Simulation summary

Crystal & Symmetry & System & Theory & Remark & Highest phonon wavenumber at q = 0 (without LO–TO splitting) [cm-1] \\
\hline
Cu2CdSiSe4 & Pmn21 & +1% uniaxial strain along [010] & GGA-PBEsol & without LO-TO splitting & 403 \\